Calculated properties

Within PET-OMat-S (machine-learned potential), the (11-20) surface of Sb3Te2 (space group R-3m) (10.5 Å film) is found to have a surface energy of 0.37 J/m2. the LaSnSe (100) surface (space group P4/nmm) (8.4 Å film) was studied in PBEsol, where its surface energy equals 0.93 J/m2. the Sc4GaN5 (010) surface (space group Immm) (4.5 Å film) was studied in PBEsol, where its surface energy equals 1.13 J/m2. Within HSEsol, the MnNiN2 (110) surface (space group I-42d) (7.5 Å film) (remark: doubtful: it includes the strain energy of another functional's geometry) is found to have a surface energy of 1.31 J/m2.